Calculated properties

Calculations on Ag_i migration in wurtzite BeO (path: the lowest for long-range travel within one plane, charge 0) with HSE06 (remark: a rival form or path lies close; the supercell may bias an open shell's anisotropy; not checked against measurements) yield a lowest eigenvalue of the saddle-point elastic dipole tensor relative to the orientation-averaged ground state (positive for lattice expansion) of -0.1 eV, a second-largest eigenvalue of the migration dipole tensor P_sad − ⟨P_gs⟩, ground state averaged over its orientations, positive sign for dilation of 1.9 eV and a largest eigenvalue of ΔP_ij = P_ij(saddle) − ⟨P_ij(ground state)⟩ averaged over orientations (positive for lattice expansion) of 12.7 eV.
With PBEsol, we obtain for C migration by the vacancy mechanism in α-quartz GeO2 [P3121] (path: the lowest for long-range travel, on O's site, paired with a vacancy of O, charge 0) (remark: a rival form or path lies close; the supercell may bias an open shell's anisotropy; not checked against measurements) a lowest eigenvalue of the saddle-point elastic dipole tensor relative to the orientation-averaged ground state (positive for lattice expansion) of 0.4 eV, a second-largest eigenvalue of the migration dipole tensor P_sad − ⟨P_gs⟩, ground state averaged over its orientations, positive sign for dilation of 1.7 eV and a largest eigenvalue of ΔP_ij = P_ij(saddle) − ⟨P_ij(ground state)⟩ averaged over orientations (positive for lattice expansion) of 7.4 eV.
With PBEsol, we obtain for Ni_i migration in CaF2 [Fm-3m, #225] (path: the lowest for long-range travel, charge +2) (remark: a rival form or path lies close; the supercell may bias an open shell's anisotropy; not checked against measurements) a lowest eigenvalue of the saddle-point elastic dipole tensor relative to the orientation-averaged ground state (positive for lattice expansion) of 0.3 eV, a second-largest eigenvalue of the migration dipole tensor P_sad − ⟨P_gs⟩, ground state averaged over its orientations, positive sign for dilation of 4.9 eV and a largest eigenvalue of ΔP_ij = P_ij(saddle) − ⟨P_ij(ground state)⟩ averaged over orientations (positive for lattice expansion) of 14.4 eV.
Calculations on S_i migration in rhombohedral AlLaO3 (path: the lowest for long-range travel along one line, charge +2) with HSE06 (remark: rough, as the host's stress is far from linear; a rival form or path lies close; an unconfirmed saddle; not checked against measurements) yield a lowest eigenvalue of the saddle-point elastic dipole tensor relative to the orientation-averaged ground state (positive for lattice expansion) of -0.2 eV, a second-largest eigenvalue of the migration dipole tensor P_sad − ⟨P_gs⟩, ground state averaged over its orientations, positive sign for dilation of 2.5 eV and a largest eigenvalue of ΔP_ij = P_ij(saddle) − ⟨P_ij(ground state)⟩ averaged over orientations (positive for lattice expansion) of 12.5 eV.